Calculated properties

| Crystal | Symmetry | Case | Method | Remark | Result |
|---|---|---|---|---|---|
| the reaction TaF5* → TaF4* + F* on Al-terminated Al3Ta(110) precovered with 2.9 I per nm² | - | 1.4 nm² cell | harmonic transition-state theory on r2SCAN+rVV10//rev-vdW-DF2 | the same calculation in rev-vdW-DF2 missed its lab check on clean surfaces' barriers; an adsorbed state may be short-lived | base-10 logarithm of the forward reaction rate constant in s⁻¹ at 200 °C 11.8; base-10 logarithm of the forward reaction rate constant in s⁻¹ at 300 °C 11.9; base-10 logarithm of the forward reaction rate constant in s⁻¹ at 400 °C 12.1 |
| α-Al2O3 | R-3c | interstitial Fe, in its lowest form at each charge | r2SCAN meta-GGA | the supercell may bias an open shell's anisotropy; not checked against measurements | linear strain dependence of the formation energy under in-plane biaxial tension on (001), defect charge +1, Fermi level pinned at the valence band edge -144 meV/%; dE_f/dε (uniaxial stress ∥ [100], tensile ε > 0, q = +1, EF = E_VBM) -51 meV/% |
| GaSb:Ge (F-43m, [Ge] = 1.1×10²¹ cm⁻³, 6.25% of the Sb sublattice) | - | periodically repeated neutral impurity, at the pure host's r2SCAN+rVV10 lattice constants, SOC not included | TASK on r2SCAN geometries | the same calculation in HSE06 missed its lab check | ΔEBM (pristine host, rigid-band model, equal hole density) 0.732 eV; plasma effective mass of holes (undoped host, rigid bands, same carrier density) 0.334 m_e; unscreened free-carrier plasma energy from rigid emptying of the undoped host's valence bands to the same hole concentration 2.13 eV |
| SiO2 on strained Si0.75Ge0.25(001), lattice-matched in-plane to Si | - | Si dangling bond (backed by two Si and one Ge, a centre of the Pb family) with As in place of the Si near the interface, distance from interface 1 into the Si0.75Ge0.25: 0.9 Å | r2SCAN meta-GGA | one site in one model; shallow levels aren't counted | charge state with the lowest formation energy at every Fermi level in the Si0.75Ge0.25 gap 0.00 e |
| reaction of Al(CH3)ClI with HI to form AlClI2 and CH4 in the gas phase | - | - | transition-state theory with Eckart tunneling on PBE0-D3(BJ)//ωB97X-D3(BJ) | the same calculation in ωB97M-V missed its lab check on rates | log10 rate constant (cm3 molecule-1 s-1, 100 °C, high-P limit) -15.2; log10 rate constant (cm3 molecule-1 s-1, 200 °C, high-P limit) -15.0; log10 rate constant (cm3 molecule-1 s-1, 300 °C, high-P limit) -14.8; log10 rate constant (cm3 molecule-1 s-1, 400 °C, high-P limit) -14.6 |
| uncovered (10-10) surface of beta-phase Si3N4 | - | etch step F2(g) → 2 F (each on 1 Si), with the surface's N-Si and N-Si and N-Si parted (F2 breaking its F-F bond), lateral cell size: 1.32 nm² | HSE06-D3(BJ)//r2SCAN+rVV10 | not checked against measurements | energy change on forming the product from the separated reactants -10.83 eV |
| MoCl4 adsorbed on Si-terminated Mo3Si(110) precovered with 14.8 H per nm² | - | periodic surface cell of 1.35 square nanometres | rev-vdW-DF2 | an adsorbed state may be short-lived | minimum adsorbate–surface Mo–Si distance 2.28 Å; shortest bond between an Mo atom of the adsorbate and an Mo atom of the surface 3.05 Å; minimum adsorbate–surface Cl–Mo distance 2.53 Å; maximum Mo–Cl bond distance in the adsorbate 2.44 Å |
| amorphous In-Ga oxide (In:Ga = 1:5) | - | O atom (bonded to 3 Ga at 1.84 to 1.92 Å), defect-free, quenched sample 6 | r2SCAN meta-GGA | such values missed their lab check; a learned potential made the glass | ¹⁷O quadrupole coupling constant (C_Q) 6.34 MHz; η (EFG) 0.28 |
| [Co(C2H2N3)(C2H3N3)(H2O)4]⁺ dissolved in water | - | octahedral, quartet, ligand bound by 2 ring N, protonated at ring N; ligand, in any protonation state: 1,2,4-triazole | ωB97M-V/SMD//B3LYP-D4 with 12 explicit outer waters | - | intrinsic atomic orbital charge summed over the explicit outer waters 0.10 e |
| MgF2(110) surface | - | reaction MgI2* → Mg vacancy + MgI2(g) at a top Mg atom (originally bonded to 5 F), in-plane supercell area: 1.58 nm2 | r2SCAN+rVV10 | not checked against measurements; a state may be metastable | desorption energy (E_des) of the etch product 3.83 eV |
| bare Ta(110) | - | Mg atom (in C10H8Mg; bonded to 7 C, and to 3 Ta of the surface) of reacted MgCp2 (split into C10H8Mg (on Ta) and 2 × H (on Ta)), coverage 0.81 per nm² | RPBE ΔSCF on r2SCAN+rVV10 geometries | its lab check passed, but had no case like this; its calibration, in a metal, may not carry over; other products may be lower | Mg 2p3/2 core-level binding energy relative to EF (calibrated against one experimental peak) 50.36 eV |
| a-InGaZnO (In:Ga:Zn = 1:1:4) | - | In atom (bonded to 6 O; 2.86 Å from the defect) at interstitial H (charge +1; as a hydroxyl; nearest metals Zn at 2.3 Å, Ga at 2.6 Å, Ga at 2.7 Å, In at 2.9 Å and Zn at 2.9 Å) | LAK on r2SCAN geometries | such values missed their lab check, which had only other elements; a learned potential made the glass | ¹¹⁵In C_Q 68 MHz |
| hafnon (HfSiO4) | - | Al(Si)-Ti(Hf), charge +2, spin 3/2, about C1 symmetry, nucleus: Ti with 7 O at 1.93 to 2.30 Å, part of the defect, 4.64 Å from the atom with the most spin | PBEsol on HSE06 geometries | not checked against measurements; the sign means little, as η is near 1 | nuclear quadrupole coupling constant CQ of ⁴⁷Ti -36.5 MHz |
| reaction Al(CH3)2Cl* → Al(CH3)Cl* + CH3* on Al-terminated RuAl(100) precovered with 2.5 Me-amd per nm² | - | 1.61 nm² cell, Me-amd: N,N'-dimethylacetamidinate | RPBE//rev-vdW-DF2 | the layer rearranges into a higher form than its reference, and a lower one may exist; any barrier to entering the layer is left out | ETS − E(gas-phase reactant) 1.41 eV |
| amorphous Ga-Zn oxide (Ga:Zn = 1:2) | - | Ga atom (bonded to 4 O; 3.19 Å from the defect) at an O vacancy (charge +2; the missing O was bonded to 3 Zn; nearest metals Zn at 1.8 Å, Zn at 1.9 Å, Ga at 3.0 Å, Ga at 3.1 Å and Ga at 3.2 Å) | r2SCAN meta-GGA | not checked against measurements; a learned potential made the glass; includes a lasting rearrangement of the glass; without the cell's charged background, about 0.2 eV higher per unit of positive charge; with the core hole its sign may differ | initial-state chemical shift of the Ga 1s binding energy from its mean in the defect-free film 0.19 eV; defect-induced initial-state shift in the Ga 1s binding energy of the same atom -0.04 eV |
| 3C-SiC | - | point defect Re(C), net charge +1, 2 unpaired e⁻, Re relaxes away from the ideal site, no scattering by free electrons or holes | PBEsol (partly with r2SCAN force constants) + T-matrix and Boltzmann transport | the same calculation in r2SCAN missed its lab check on dopants that give free carriers; the defect's scattering is probably a little low; leaves out scattering by the defect's spin or reorientation; from a small supercell, whose images affect the defect strongly | defect concentration for a 10% reduction in lattice thermal conductivity at 300 K 1.1e+18 cm⁻³; defect concentration for a 50% reduction in lattice thermal conductivity at 300 K 2.2e+19 cm⁻³ |
| reaction of Ga(C2H5)(OH)2 with H2O to form Ga(OH)3 and C2H6 in the gas phase | - | - | ωB97M-V//ωB97X-D3(BJ) | - | ratio of the Eckart tunneling-corrected to the uncorrected rate constant for the highest TS at 100 °C 5.2; ratio of the Eckart tunneling-corrected to the uncorrected rate constant for the highest TS at 200 °C 2.5; ratio of the Eckart tunneling-corrected to the uncorrected rate constant for the highest TS at 300 °C 1.8; ratio of the Eckart tunneling-corrected to the uncorrected rate constant for the highest TS at 400 °C 1.5 |
| low quartz (SiO2) | - | V(Si)-H(i), net magnetization 0 μB (q = -1), 1 μB (q = -2) | HISS | one charge is never the lowest (negative U); this method missed its lab check | double acceptor level (-1/-2) above Ev 5.21 eV; double acceptor level (-1/-2) below Ec 3.76 eV |
| the reaction AlH(N(CH3)2)2* → Al(N(CH3)2)2* + H* on Al-terminated NiAl(100) | - | - | RPBE//rev-vdW-DF2 | - | activation barrier relative to the adsorbed reactant 0.48 eV; ETS − E(gas-phase reactant) -1.47 eV |
| polar orthorhombic (Pca21) Hf0.5Zr0.5O2 with Li on 6.25% of the cation sites and compensating vacancies on 4.69% of the O sites | - | stress-free, one quasi-random Hf15Zr15Li2O61 cell, lowest unconstrained path found for polarization reversal in 32 formula units | DFT (PBEsol) | not checked against measurements; the polar phase is strongly distorted | energy barrier to polarisation reversal, ΔEb 11.6 meV per formula unit |
| CH3OH adsorbed on Mo(110) with a precoverage of 1.7 C6H6 nm⁻² | - | periodic surface cell of 1.75 square nanometres | RPBE//rev-vdW-DF2 | the same calculation in rev-vdW-DF2 missed its lab check on clean surfaces | adsorption energy (negative values indicate binding) 0.02 eV |
| substitutional F on the O site in amorphous In-Zn-O (In:Zn = 5:1) | - | at an O site with original bond lengths of 1.86 and 1.98 Å (Zn–O) and 2.04 Å (In–O) | HISS | a learned potential made the glass; not checked against measurements; one site in one model | Fermi level, counted upwards from the conduction band minimum, at which the ion takes two electrons and parts into a neutral O vacancy and a distant ion (charge +1) 0.02 eV |
| a-InGaZnO (In:Ga:Zn = 2:1:3) | - | hydroxyl's O at interstitial H (charge +1) | LAK ΔSCF on r2SCAN geometries | a learned potential made the glass; without the cell's charged background, about 0.2 eV higher per unit of positive charge; some sites include a lasting rearrangement of the glass | O 1s ⟨ΔEb⟩ over 29 sites (zero at the mean O binding energy of the film without defects) 1.54 eV; O 1s chemical shift with respect to the average O 1s binding energy in the defect-free film, lowest of 29 sites 0.66 eV; Eb(O 1s, highest of 29 sites) − Eb(O 1s, defect-free film mean) 2.39 eV; average O 1s BE shift for the 8 sites with 2 In and 1 Zn nearest neighbors (vs. the O mean in the defect-free film) 1.40 eV; site-averaged O 1s CLS in 3-fold indium coordination (3 sites, site BE minus mean O BE in the defect-free film) 1.75 eV; average O 1s binding energy shift of the 5 O atoms coordinated by 1 In, 1 Ga and 1 Zn, with respect to the O average in the defect-free film 1.80 eV |
| wurtzite AlN | P63mc, hexagonal | Ga(Al)-Sc(Al), charge 0, atom: Sc with 4 N at 2.04 to 2.07 Å, part of the defect | r2SCAN meta-GGA | - | ground-state q_Bader(Sc) 1.86 e |